[B3LYP-D4/C-PCM] first TS of aqueous Si–N bond scission in the silicon nitride cluster model SiF₃–NHSiH₃ by the F⁻ anion, 2 further explicit waters, etchant at 1 mol/L, associative path; at this point: Si-F forms: silicon–nitrogen separation along the bond to the leaving group = 1.663 Å, magnitude of the imaginary wavenumber = 61 cm⁻¹, d(Si–F) of the forming bond = 2.878 Å, angle between the forming bond and the leaving-group bond = 67 °
[B3LYP-D4/C-PCM] third saddle point along the H₃PO₄-promoted aqueous hydrolysis of the Si-N bond of SiF₃-NHBH₂ (cluster model for SiBN), 3 further explicit waters, etchant at 1 mol/L, associative path; at this point: H transfer: silicon–nitrogen separation along the bond to the leaving group = 1.826 Å, magnitude of the imaginary wavenumber = 778 cm⁻¹
[B3LYP-D4/C-PCM] sixth transition state in the aqueous cleavage of the Si-N bond of Si(NH2)2(OH)-NHSiH3 (a cluster model of silicon nitride) by OH⁻, 4 further explicit waters, etchant at 1 mol/L, associative path; at this point: Si-N breaks: silicon–nitrogen separation along the bond to the leaving group = 2.301 Å, magnitude of the imaginary wavenumber = 109 cm⁻¹
[B3LYP-D4/C-PCM] first transition state in the aqueous cleavage of the Si-N bond of Si(OPO(OH)2)(OH)2-NHSiH3 (a cluster model of nitride in phosphoric acid) by F⁻ with NH4⁺, 3 further explicit waters, etchant at 1 mol/L, its parts already together, associative path; at this point: Si-F forms: silicon–nitrogen separation along the bond to the leaving group = 1.845 Å, magnitude of the imaginary wavenumber = 148 cm⁻¹, d(Si–F) of the forming bond = 2.396 Å, angle between the forming bond and the leaving-group bond = 174 °